{"formula": "additional C atom in a-Mo₂C", "case": "one cell, most favorable site, Mo–2.06/2.09/2.11/2.13/2.13/2.23 Å", "xc": "r2SCAN meta-GGA", "remark": "a learned potential made the glass", "C net atomic charge (Bader partitioning) [e]": -1.49, "est. partial vol. of C [Å3]": 6.0, "largest displacement of any host atom (here Mo) [Å]": 0.22}
{"formula": "F-terminated amorphous HfO₂ (6.7 F nm⁻²)", "case": "surface Hf atom (bonded to 5 O and F, and to Cl of the adsorbate; 3.4 Å below the adsorbate-free surface's top heavy atom) beside intact adsorbed ZrCl4, coverage 0.84 × 10¹⁴ cm⁻²", "xc": "r2SCAN ΔSCF on r2SCAN+rVV10 geometries", "remark": "its lab check passed, but had no case like this; one small patch, and a learned potential made the glass; the surface is metastable, as it has a lower form; a bond of the surface opens; less sure for a transition metal in a compound", "Hf 4f7/2 chemical shift referenced to the substrate's own Hf 4f7/2 line [eV]": 0.60, "initial-state component of the Hf 4f7/2 binding energy shift with respect to the substrate line [eV]": 0.60, "Hf 4f7/2 final-state shift vs. the substrate line [eV]": 0.00}
{"formula": "the reaction Ni(tmeda)Cl2* → Ni(tmeda)Cl* + Cl* on Al/Ni-terminated NiAl(110) precovered with 6.1 Cl per nm²", "case": "1.64 nm² cell, tmeda: tetramethylethylenediamine", "xc": "harmonic transition-state theory on optB88-vdW//rev-vdW-DF2", "remark": "the same calculation in rev-vdW-DF2 missed its lab check on clean surfaces' barriers; the barrier may be too high, as the path starts above the reactants' lowest state; the layer rearranges into a higher form than its reference, and a lower one may exist; the search may have missed a lower arrangement of the layer; no saddle was found on the path; may be too fast, as any rise to the separated fragments isn't counted", "200 °C forward rate constant, log10(k/s⁻¹)": 6.6, "300 °C forward rate constant, log10(k/s⁻¹)": 7.9, "400 °C forward rate constant, log10(k/s⁻¹)": 8.8}
{"formula": "monoclinic zirconia", "case": "C_O-N_O, charge +2, spin 1/2, on the O site with 3 Zr at a mean 2.09 Å and the O site with 3 Zr at a mean 2.09 Å, about C1 symmetry, nucleus: Zr with 5 O at 2.06 to 2.18 Å, 1 N at 2.28 Å and 1 C at 2.29 Å, 2.29 Å from the atom with the most spin", "xc": "PBEsol on HSE06 geometries", "local spin population from Voronoi analysis [electrons]": 0.171}
{"formula": "amorphous In-Ga mixed oxide with a molar In-to-Ga ratio of 1:1", "case": "O atom (bonded to 4 In; to 5 In without the defect; 3.66 Å from the defect) at an O vacancy holding one H (charge +1; as H on metal; the missing O was bonded to 3 In and 1 Ga; nearest metals In at 2.5 Å, In at 2.5 Å, In at 2.7 Å, Ga at 2.7 Å and In at 3.0 Å)", "xc": "LAK on r2SCAN geometries", "remark": "such values missed their lab check; a learned potential made the glass; includes a lasting rearrangement of the glass", "¹⁷O C_Q [MHz]": -1.59}
{"formula": "θ-Al2O3", "sg": "C2/m", "case": "N on O's site next to Si on Al's site, charge +1, at a 3-fold site of O, C1 symmetry, atom: the defect's N, with 1 Si and 2 Al as neighbours", "xc": "HSE06 at r2SCAN's lattice", "Einstein frequency along the stiffest axis (all other atoms fixed) [cm⁻¹]": 808}
{"formula": "low-density amorphous InGaZnO₄ (4.75 g/cm³)", "case": "O atom (bonded to 2 In and 1 Zn; 3.38 Å from the defect) at an O vacancy with one H 4.1 Å away (charge +1; as H on metal; the missing O was bonded to 2 Ga and 1 Zn; the metals nearest to the vacant site are Zn at 2.0 Å, Ga at 2.5 Å, Ga at 3.3 Å, In at 3.6 Å and In at 3.7 Å)", "xc": "r2SCAN meta-GGA", "remark": "not checked against measurements; a learned potential made the glass; includes a lasting rearrangement of the glass; without the cell's charged background, about 0.2 eV higher per unit of positive charge; with the core hole its sign may differ", "initial-state O 1s core-level binding energy shift relative to the O average in the defect-free film [eV]": 0.07, "O 1s binding energy shift without final-state effects, relative to the same atom in the absence of the defect [eV]": -0.19}
{"formula": "β-MoSi2", "sg": "P6222", "case": "interstitial Pd, with the pure elements as reservoirs", "xc": "r2SCAN with HSE06 band edges", "remark": "an unsure finite-size correction; a lower state may be missing; not checked against measurements", "defect formation enthalpy with the Fermi energy at midgap [eV]": 4.31, "q minimizing the formation energy E_f(q) at EF = Eg/2 above the VBM [e]": 0.00}
{"formula": "β-gallium oxide", "case": "Be_Ga-V_Ga, charge -1, spin 1/2, on the Ga site with 4 O at a mean 1.84 Å and the Ga site with 6 O at a mean 2.00 Å, about C1 symmetry, nucleus: O with 1 O at 1.30 Å and 1 Ga at 1.97 Å, 1.3 Å from the atom with the most spin", "xc": "r2SCAN on HSE06 geometries", "remark": "this charge is never the stable one; the ground state is unsure", "¹⁷O quadrupole coupling constant [MHz]": -13.6, "local spin population from Voronoi analysis [electrons]": 0.438}
{"formula": "transition state in the aqueous oxidation of the Si-H bond of SiH3-H by H2O2 with HCl", "case": "3 further explicit waters, etchant at 1 mol/L, its parts already together, one-step oxidation; at this point: Si-O forms, H-O forms, Si-H breaks, O-O breaks and H transfer", "xc": "B3LYP-D4/C-PCM", "distance between the central Si and the leaving H [Å]": 1.552, "imaginary frequency magnitude [cm⁻¹]": 649, "forming Si–O bond distance [Å]": 1.906, "∠(forming bond, bond to LG) [deg]": 61}
{"formula": "the reaction TiBr4* + H* → TiBr3* + HBr* on Al-terminated Al3Ti(110) precovered with 17.1 H per nm²", "case": "1.4 nm² cell", "xc": "harmonic transition-state theory on RPBE//rev-vdW-DF2", "remark": "the barrier may be too high, as the path starts above the reactants' lowest state; the layer rearranges into a higher form than its reference, and a lower one may exist; the search may have missed a lower arrangement of the layer; may be too fast, as any rise to the separated fragments isn't counted", "log10 k_fwd (s⁻¹ per site, unit coverages) at 200 °C": -14.5, "log10 k_fwd (s⁻¹ per site, unit coverages) at 300 °C": -9.5, "log10 k_fwd (s⁻¹ per site, unit coverages) at 400 °C": -5.9}
{"formula": "amorphous HfAl2O5", "case": "one Ar atom, at one cell's lowest site, centred 2.03 Å from the nearest atom of the undisturbed glass, closest contact Ar to O 2.67 Å, at rest", "xc": "r2SCAN+rVV10", "remark": "a learned potential made the glass; bonds of the glass change", "highest harmonic vibrational wavenumber of the guest in the rigid glass [cm⁻¹]": 240, "2nd highest harmonic frequency of the guest (host atoms fixed) [cm⁻¹]": 220, "harmonic wavenumber ν̃ of the 3rd highest guest mode in a rigid glass matrix [cm⁻¹]": 130}
{"formula": "InAlP₂", "sg": "P-4m2, #115", "case": "Li_Al defect", "xc": "HSE06 hybrid DFT", "ε(2−/−) − Ev [eV]": 0.49, "Ec − ε(2−/−) [eV]": 1.78}
{"formula": "Y/Ti co-doped HfO₂ (12.5/6.25 cat.%, antipolar o-phase, Pbca) with 3.12% of its O sites vacant for charge balance", "case": "zero stress, one Hf₂₆Y₄Ti₂O₆₂ special quasirandom structure (SQS)", "xc": "r2SCAN meta-GGA", "remark": "not checked against measurements; the polar phase is strongly distorted", "ΔE relative to the polar Pca2_1 phase [meV per formula unit]": -10.2}
{"formula": "antipolar orthorhombic (Pbca) Hf0.5Zr0.5O2 with Ba on 3.12% of the cation sites and compensating vacancies on 1.56% of the O sites", "case": "clamped to the polar phase's (111) plane at +2% biaxial strain, in its own lowest orientation, one quasi-random Zr16Hf15BaO63 cell", "xc": "r2SCAN+rVV10", "remark": "not checked against measurements", "shortest edge length of the pseudo-cubic unit cell [Å]": 5.079, "intermediate pseudo-cubic cell parameter [Å]": 5.137, "largest pseudocubic lattice parameter [Å]": 5.310}
{"formula": "zirconium silicate", "sg": "I4₁/amd, #141", "case": "Al_Si-F_O, most stable geometry for each charge state", "xc": "DD-r2SCAN", "remark": "the supercell may bias an open shell's anisotropy; not checked against measurements", "∂E^f/∂ε_biax, (001) plane, tensile ε > 0, q = +1, EF = VBM [meV/%]": -54, "dE_f/dε for uniaxial stress ∥ [100] (ε > 0 in tension, q = +1, EF = E_VBM, min. over orientations) [meV/%]": -34, "strain coefficient of the formation energy (tension positive) for uniaxial loading along [100] with free lateral relaxation, most positive over orientations, charge +1, Fermi level at EV [meV/%]": -17}
{"formula": "zinc-blende indium phosphide", "sg": "F-43m, #216", "case": "In_P defect, charge +3, spin 1/2, about Cs symmetry, nucleus: P with 4 In at 2.54 to 2.56 Å, 7.39 Å from the atom with the most spin, mean of 2 alike", "xc": "PBEsol on HSE06 geometries", "remark": "this charge is never the stable one", "local spin population from Voronoi analysis [electrons]": 0.017}
{"formula": "non-crystalline In–Ga–Zn oxide with [In]:[Ga]:[Zn] = 2:1:2", "case": "O atom (bonded to 2 In, 1 Ga and 1 Zn; to 1 In, 1 Ga and 1 Zn without the defect; 2.54 Å from the defect) at interstitial H (charge -1; as H on metal; nearest metals Zn at 1.7 Å, Zn at 1.8 Å, In at 3.0 Å, Ga at 3.0 Å and In at 3.2 Å)", "xc": "r2SCAN meta-GGA", "remark": "not checked against measurements; a learned potential made the glass; usually not the lowest form at this charge; without the cell's charged background, about 0.2 eV higher per unit of positive charge; with the core hole its sign may differ", "initial-state O 1s core-level binding energy shift relative to the O average in the defect-free film [eV]": -0.05, "O 1s binding energy shift without final-state effects, relative to the same atom in the absence of the defect [eV]": 0.01}
{"formula": "non-crystalline In–Ga–Zn oxide with [In]:[Ga]:[Zn] = 1:4:1", "case": "O atom (bonded to 1 In, 1 Ga and 1 Zn at 1.82 to 2.19 Å), quenched, defect-free, sample ID 6", "xc": "r2SCAN meta-GGA", "remark": "such values missed their lab check; a learned potential made the glass", "¹⁷O C_Q [MHz]": 4.20, "EFG asymmetry parameter η": 0.57}
{"formula": "amorphous In-Ga mixed oxide with a molar In-to-Ga ratio of 3:1", "case": "O atom (bonded to 2 In and 1 Ga; 3.32 Å from the defect) at an O vacancy with one H 3.6 Å away (charge -1; as H on metal; the missing O was bonded to 3 In and 1 Ga; the metals nearest to the vacant site are Ga at 1.3 Å, In at 1.7 Å, In at 2.6 Å, In at 2.6 Å and In at 3.7 Å)", "xc": "r2SCAN meta-GGA", "remark": "not checked against measurements; a learned potential made the glass; metals trap two of the electrons, and in HSE06 such forms are almost never as stable as charge +1; without the cell's charged background, about 0.2 eV higher per unit of positive charge; with the core hole its sign may differ", "initial-state O 1s core-level binding energy shift relative to the O average in the defect-free film [eV]": -0.28, "O 1s binding energy shift without final-state effects, relative to the same atom in the absence of the defect [eV]": 0.04}
{"formula": "amorphous In-Zn mixed oxide with a molar In-to-Zn ratio of 2:1", "case": "O atom (of a hydroxyl; neighbours Zn at 2.05 Å (which has 4 O), In at 2.13 Å (6 O), In at 2.26 Å (5 O); H at 0.983 Å; 0.98 Å from the defect) at interstitial H (charge -1; as a hydroxyl; nearest metals In at 2.4 Å, In at 2.5 Å, Zn at 2.6 Å, In at 2.7 Å and In at 2.8 Å)", "xc": "r2SCAN meta-GGA", "remark": "not checked against measurements; a learned potential made the glass; it may ionize in a larger cell; metals trap two of the electrons, and in HSE06 such forms are almost never as stable as charge +1; includes a lasting rearrangement of the glass; without the cell's charged background, about 0.2 eV higher per unit of positive charge; with the core hole its sign may differ", "initial-state O 1s core-level binding energy shift relative to the O average in the defect-free film [eV]": 0.64, "O 1s binding energy shift without final-state effects, relative to the same atom in the absence of the defect [eV]": 0.81}
{"formula": "initial intermediate in the scission of the Si-N bond of SiF₃-NHSi(OH)₃, a molecular model of silicon nitride, by H₃PO₄(aq)", "case": "3 further explicit waters, etchant at 1 mol/L, associative path; at this point: adduct", "xc": "ωB97M-V/SMD//B3LYP-D4", "Si-N WBO (bond to leaving group)": 0.78, "IAO partial charge of the central Si [e]": 1.98, "IAO charge q(N) of the leaving atom [e]": -1.22, "Si–O Wiberg index for the newly created bond": 0.44}
{"formula": "the aqueous oxidation of the Si-H bond of SiH2(SiH3)-H (a cluster model of silicon) by H2SO5", "case": "3 further explicit waters, etchant at 1 mol/L, its parts already together, one-step oxidation", "xc": "DLPNO-CCSD(T)/CBS//B3LYP-D4 plus ωB97M-V/SMD solvation", "remark": "this method missed its lab check; the change with temperature is unreliable; B3LYP-D4 and ωB97M-V disagree, so the saddle may be misplaced", "log10(k_Eyring/s⁻¹) per bond at 80 °C with 1 mol/L pre-associated etchant": -5.2, "log10(k_Eyring/s⁻¹) per bond at 130 °C with 1 mol/L pre-associated etchant": -3.8}
{"formula": "adsorbate-free Ta(110) surface", "case": "ordered monolayer of the phosphonic acid C6H7O3P (R-PO(OH)2 → RPO3* + H2, R = phenyl), Γ = 4.35 molecules nm⁻², 2/cell", "xc": "optB88-vdW on rev-vdW-DF2 geometries", "remark": "this kind of calculation missed its lab check; such changes were mostly too negative; noisy by about 0.05 eV", "Φ_coated − Φ_uncoated [eV]": -2.20}
{"formula": "SiH₂Cl₂ on clean Cu(110)", "case": "associative (non-dissociative) adsorption at 0.93 nm⁻²", "xc": "rev-vdW-DF2", "remark": "the same calculation in r2SCAN+rVV10 missed its lab check; at best metastable, as a reacted form is lower in r2SCAN+rVV10", "E_ads (negative for stable adsorption) [eV]": -0.87}
{"formula": "near-interface O interstitial at HfO₂ on GaN(0001)", "case": "0.3 Å into the GaN from interface 1, the Ga face, (0001), of GaN against HfO2, bonded to 1 Ga + 1 N at charge 0, bonded to 1 Ga + 2 Hf at charge -2", "xc": "HSE06 hybrid DFT", "remark": "one site in one model; the defect moves or rebonds away from this site; its depth differs with its charge", "net spin magnetic moment in charge state -2 [μB]": 0.00, "shortest bond length of the O atom, to Ga, charge state -2 [Å]": 1.927, "IAO charge on the oxygen atom (q = -2) [e]": -0.77}
{"formula": "the reaction Mo((CH3)3CN)2(N(CH3)2)2* → Mo((CH3)3CN)2(N(CH3)2)* + N(CH3)2* on Mo(321) precovered with 5.4 Si per nm²", "case": "1.67 nm² cell", "xc": "harmonic transition-state theory on RPBE//rev-vdW-DF2", "remark": "may be too fast, as any rise to the separated fragments isn't counted", "log10 of the reactive sticking probability at 300 °C": -23.4}
{"formula": "4H-silicon carbide", "case": "Cᵢ-Oᵢ, total magnetic moment 1 μB for q = -1 and 0 μB for q = -2", "xc": "HSE06 hybrid DFT", "remark": "such energies were too low in their lab check", "vertical excitation energy from the defect level to the CBM, initial charge state -2 [eV]": 1.04, "vertical emission energy for radiative hole capture at charge state -2 [eV]": 2.11}
{"formula": "amorphous Ga-Zn mixed oxide with a molar Ga-to-Zn ratio of 1:1", "case": "O atom (bonded to 1 Ga and 2 Zn at 1.81 to 2.00 Å), quenched, defect-free, sample ID 6", "xc": "r2SCAN meta-GGA", "remark": "such values missed their lab check; a learned potential made the glass", "¹⁷O C_Q [MHz]": -2.62, "EFG asymmetry parameter η": 0.40}
{"formula": "B-niobium pentoxide", "case": "Niᵢ defect", "xc": "DD-RSH-CAM", "remark": "a lower state may be missing; less sure for a partly filled d or f shell; a charge may not be stable; this method missed its lab check", "ε(+/2+) − Ev [eV]": 4.33, "Ec − ε(+/2+) [eV]": 0.48, "ε(0/+) − Ev [eV]": 4.51, "Ec − ε(0/+) [eV]": 0.30}
{"formula": "initially clean GaAs(110) after adsorption of 3.0 Br atoms per nm²", "case": "removal of one surface atom as AsBr3(g), cell area 1.35 nm²", "xc": "r2SCAN+rVV10", "remark": "not checked against measurements; a rebuilt layer, which a real surface needn't reach; an upper bound", "ΔE_rem (minimum over sites found, any ligands supplied by the surface) [eV]": 4.87}
{"formula": "gas-phase reaction Sb(N(CH₃)₂)3 + Al(CH₃)₃ → Sb(N(CH₃)₂)2(CH₃) + Al(N(CH₃)₂)(CH₃)₂", "xc": "ωB97M-V//ωB97X-D3(BJ)", "remark": "not checked against measurements", "ΔH_rxn at 298 K [kJ/mol]": -64.0, "Gibbs free energy of reaction at 100 °C and 1 bar [kJ/mol]": -66.7, "Gibbs free energy of reaction at 200 °C and 1 bar [kJ/mol]": -68.0, "Gibbs free energy of reaction at 300 °C and 1 bar [kJ/mol]": -69.3, "Gibbs free energy of reaction at 400 °C and 1 bar [kJ/mol]": -70.7}